Simulation summary

With DFT (PBEsol), we obtain for Al$_3$P$_2$As (C222) ((001) in-plane biaxial strain of +2.4%, no out-of-plane cell relaxation) a mean nearest-neighbor separation of 2.425 Å, a shortest Al nearest-neighbour distance of 2.412 Å and a longest Al bond length in the first coordination shell of 2.479 Å.
With r²SCAN+D3(BJ), we obtain for BiBr (bismuth monobromide) (C2/m) (in the unit cell of BiI) a mean nearest-neighbor separation of 2.968 Å and a Br-site bond length averaged over the 2 nearest neighbours of 2.948 Å.